Simulation summary

When the (100) surface of La2Ni2Ga (space group P4/mbm) (10.8 Å film) is calculated with LDA (remark: doubtful: it includes the strain energy of another functional's geometry), the surface energy is 1.38 J/m2.
We ran HSE06+D3(BJ) on As replacing Se (As_Se) (next to 3 Hf) in Hf2PtS4Se2 (space group P3m1) (dopant: As, 12.5%) (remark: doubtful) and found that its net spin moment of the cell is 0.000 μB and its largest spin moment on one atom is 0.000 μB.
When W replacing Bi (W_Bi) in La3BiO (lanthanum bismuth oxide) (space group R-3m) (1 of 7 replaced) is calculated with PBEsol, the density of states within about 0.4 eV of the Fermi level is 0.918 states/eV per atom.
When the (100) surface of SrPtAuSn2 (space group P4/nmm) (7.0 Å film) is calculated with HSE06 (remark: doubtful: it includes the strain energy of another functional's geometry), the surface energy is 0.82 J/m2.
We ran HISS on the (101) surface plane of V-Mo-Ir compound VMo4Ir5 (space group P4/mmm) (film 10.8 angstroms in thickness) (remark: doubtful: it includes the strain energy of another functional's geometry) and found that its surface energy is 3.54 J/m2.
We ran PET-MAD-S 1.6 (machine-learned potential) on Sn4Se3SC4N4F4 (space group Pm) (remark: doubtful: it includes the strain energy of another functional's geometry) and found that its energy of mixing from SnSCNF and SnSeCNF in the Pnma structure is 0.197 meV/atom.
We ran r2SCAN on W2Mo5C7 (space group P-6m2) and found that its lattice constant a is 2.911 Å and its lattice constant c is 19.77 Å.
We ran WC on Cd replacing Mn (Cd_Mn) in Mn2Co4AlGe (manganese cobalt aluminum germanide) (space group R-3m) (1 of 8 replaced) and found that its density of states within about 0.4 eV of the Fermi level is 0.652 states/eV per atom, its spin polarisation near the Fermi level is 39.41 %, its net spin moment of the cell is 31.92 μB and its largest spin moment on one atom is 2.960 μB.
When the MgIn2Po4 (101) surface (space group I-42m) (film 17.1 angstroms in thickness) is calculated with r2SCAN, the surface energy is 0.32 J/m2.
When Nb4NiPt3Si8 (niobium nickel platinum silicide) (space group I-42m) is calculated with PET-OMat-S (machine-learned potential), the energy of formation is -0.52 eV/atom.
We ran HSEsol on the (110) surface plane of Y2ZrAs3 (yttrium zirconium arsenide) (space group I4/mmm) (film 8.4 angstroms in thickness) and found that its work function is 3.53 eV.
When Ti3CoNi2 (space group Immm) is calculated with MACE-MPA-0 (machine-learned potential), the energy of mixing from TiCo and TiNi in the Immm structure is 12.37 meV/atom.